Calculated properties

Compound  Space group  Theory  Resistivity times mean free path along worst axis [×10⁻¹⁶ Ω m²]
Ca2Pt3CuGe4 (calcium platinum copper germanide)  P-4m2  r²SCAN  44.7